DFT results

Formula & Space group & Functional & Formation energy [eV per atom] \\
\hline
K$_{2}$YBiTe$_{4}$ & P2/m, monoclinic & vdW-DF-C09 & -1.08 \\